Ti2TaAl3 (Cmmm) | DFT (r2SCAN) | absolute value of the nuclear quadrupole coupling constant of tantalum: 928 MHz | position of the highest-frequency peak in the tantalum NQR spectrum: 199 MHz
RbFe2Br6 (rubidium iron bromide) (C2) | r²SCAN+U+rVV10 | ⟨V_Bader⟩(Rb): 29.7 Å3 | ⟨V_Bader⟩(Fe): 13.6 Å3 | ⟨V_Bader⟩(Br): 40.6 Å3